Calculated properties

Task: estimate the DFT-PBEsol result for the (0001) surface of Ti2Pd2Sn (space group R-3m, rhombohedral) (9.5 Å film).
Answer: DOS near E_F (about ±0.2 eV) 0.809 states/eV per atom and largest local magnetic moment (spin contribution) 0.000 μ_B

Task: estimate the DFT-PBEsol result for Sc2ZrPd (space group P4/mmm, tetragonal).
Answer: DOS near E_F (about ±0.2 eV) 1.109 states/eV per atom, mean magnitude of the group velocity on the Fermi surface 3.023 10⁵ m/s, modulus of rigidity (Hill average) 42.79 GPa, VRH Young's modulus 111.2 GPa, C11 158.0 GPa and C12 62.67 GPa

Q: What does DFT-HSE06 give for the (10-10) surface of CrRu3 (space group P63/mmc, hexagonal) (11.5 Å film)?
A: The DOS near E_F (about ±0.2 eV) is 0.757 states/eV per atom.

Task: estimate the DFT-HSE06 result for the (10-10) surface of Pd2AgZn6 (space group P-62m) (6.4 Å film).
Answer: DOS near E_F (about ±0.2 eV) 0.371 states/eV per atom

Task: estimate the optPBE-vdW result for the (010) surface of Y3Ir (space group Pnma) (13.8 Å film).
Answer: DOS near E_F (about ±0.2 eV) 1.251 states/eV per atom

Task: estimate the DFT-r2SCAN result for the (110) surface of BaZnIn4 (space group Cmcm) (4.5 Å film).
Answer: DOS near E_F (about ±0.2 eV) 0.521 states/eV per atom

Q: What does MS-B86bl give for the (010) surface of MoPd5 (space group Cmmm, orthorhombic) (17.4 Å film)?
A: The DOS near E_F (about ±0.2 eV) is 0.891 states/eV per atom.

Task: estimate the MS-B86bl result for the (11-20) surface of Sc2GeTe (space group R3m) (9.9 Å film).
Answer: DOS near E_F (about ±0.2 eV) 0.423 states/eV per atom

Task: estimate the GAM result for the (010) surface of ZrCuGa (space group Pnma, orthorhombic) (4.1 Å film).
Answer: DOS near E_F (about ±0.2 eV) 1.004 states/eV per atom

Q: What does DFT-HSE06 give for the (110) surface of Ta4NbW (space group P4/mmm, tetragonal) (9.2 Å film) (remark: doubtful)?
A: The DOS near E_F (about ±0.2 eV) is 0.709 states/eV per atom.

Task: estimate the HISS result for the (11-20) surface of Sc4C2F (space group R-3m, rhombohedral) (4.9 Å film).
Answer: DOS near E_F (about ±0.2 eV) 0.298 states/eV per atom

Task: estimate the TASK result for Au2Cu (space group I4/mmm, tetragonal).
Answer: DOS near E_F (about ±0.2 eV) 0.242 states/eV per atom and mean magnitude of the group velocity on the Fermi surface 11.60 10⁵ m/s